## BaTeO4 (space group P21/c), electrons
HSE06+SOC results
600 K Seebeck coefficient when doped to 1e+18 carriers per cubic centimeter: -512 uV/K
600 K Seebeck coefficient when doped to 1e+19 carriers per cubic centimeter: -316 uV/K
600 K Seebeck coefficient when doped to 1e+20 carriers per cubic centimeter: -138 uV/K
600 K Seebeck coefficient when doped to 1e+21 carriers per cubic centimeter: -35 uV/K

## dolomite (calcium magnesium carbonate), holes
HSE06+SOC results
remark: The holes are so heavy that they may hop rather than move in bands, which the calculation assumes
600 K Seebeck coefficient when doped to 1e+18 carriers per cubic centimeter: 881 uV/K
600 K Seebeck coefficient when doped to 1e+19 carriers per cubic centimeter: 683 uV/K
600 K Seebeck coefficient when doped to 1e+20 carriers per cubic centimeter: 484 uV/K
600 K Seebeck coefficient when doped to 1e+21 carriers per cubic centimeter: 284 uV/K

## BaIr2B2 (space group I4/mmm, No. 139), conduction electrons
r2SCAN+SOC results
remark: The undoped crystal's own electrons and holes change the coefficient by 10 μV/K or more up to 10²¹ per cm³ at 300 K, up to 10²¹ at 600 K and up to 10²¹ at 900 K, and the second set's often at heavier doping and lower temperature too. Those values, of which some even have their sign reversed, hang on the overlap, and on giving electrons and holes the same relaxation time. r2SCAN can close a real gap. HSE06 gives these bands no gap
600 K Seebeck coefficient when doped to 1e+18 carriers per cubic centimeter: 10 uV/K
600 K Seebeck coefficient when doped to 1e+19 carriers per cubic centimeter: 10 uV/K
600 K Seebeck coefficient when doped to 1e+20 carriers per cubic centimeter: 10 uV/K
600 K Seebeck coefficient when doped to 1e+21 carriers per cubic centimeter: 8 uV/K

## Cu3PSe3S (space group Cm, No. 8), conduction electrons
HSE06+SOC results
600 K Seebeck coefficient when doped to 1e+18 carriers per cubic centimeter: -526 uV/K
600 K Seebeck coefficient when doped to 1e+19 carriers per cubic centimeter: -333 uV/K
600 K Seebeck coefficient when doped to 1e+20 carriers per cubic centimeter: -171 uV/K
600 K Seebeck coefficient when doped to 1e+21 carriers per cubic centimeter: -75 uV/K

## LaY2TaO7 (space group Cmcm), electrons
HSE06+SOC results
600 K Seebeck coefficient when doped to 1e+18 carriers per cubic centimeter: -697 uV/K
600 K Seebeck coefficient when doped to 1e+19 carriers per cubic centimeter: -499 uV/K
600 K Seebeck coefficient when doped to 1e+20 carriers per cubic centimeter: -303 uV/K
600 K Seebeck coefficient when doped to 1e+21 carriers per cubic centimeter: -118 uV/K

## indium titanate (space group Cmcm, No. 63), holes
r2SCAN+SOC results
600 K Seebeck coefficient when doped to 1e+18 carriers per cubic centimeter: 746 uV/K
600 K Seebeck coefficient when doped to 1e+19 carriers per cubic centimeter: 547 uV/K
600 K Seebeck coefficient when doped to 1e+20 carriers per cubic centimeter: 350 uV/K
600 K Seebeck coefficient when doped to 1e+21 carriers per cubic centimeter: 160 uV/K

## K2Au2P2Se6 (space group C2/m, No. 12), holes
HSE06+SOC results
600 K Seebeck coefficient when doped to 1e+18 carriers per cubic centimeter: 656 uV/K
600 K Seebeck coefficient when doped to 1e+19 carriers per cubic centimeter: 458 uV/K
600 K Seebeck coefficient when doped to 1e+20 carriers per cubic centimeter: 262 uV/K
600 K Seebeck coefficient when doped to 1e+21 carriers per cubic centimeter: 84 uV/K

## Cs2YbCl4 (space group I4/mmm), electrons
r2SCAN+SOC results
remark: The undoped crystal's own electrons and holes change the coefficient by 10 μV/K or more up to 10¹⁹ per cm³ at 600 K and up to 10²⁰ at 900 K, and the second set's often at heavier doping and lower temperature too. Those values hang on the gap, and on giving electrons and holes the same relaxation time. r2SCAN usually makes a gap too narrow. HSE06 gives these bands a gap of 2.19 eV
600 K Seebeck coefficient when doped to 1e+18 carriers per cubic centimeter: -232 uV/K
600 K Seebeck coefficient when doped to 1e+19 carriers per cubic centimeter: -216 uV/K
600 K Seebeck coefficient when doped to 1e+20 carriers per cubic centimeter: -121 uV/K